formula  case  theory  remark  minority-channel Ta d-level centroid in the conduction band, E − E_VBM [eV]  lower edge of the minority-spin Ta d resonance in the conduction band relative to the valence band maximum [eV]  top of the minority-spin-channel Ta d band inside the conduction band, referenced to the VBM [eV]  occupation of the minority-spin Ta d state in the CB [%]  Ta projection of the minority-spin Ta d-like band in the CB [%]
Ta-doped rutile GeO2 (P42/mnm) with 4.17% of the Ge sites substituted (1.5×10²¹ cm⁻³)  neutral dopants in a periodic supercell, undoped r2SCAN lattice parameters, without SOC  TASK on r²SCAN geometries  not checked against measurements  6.06  5.48  6.76  0.0  58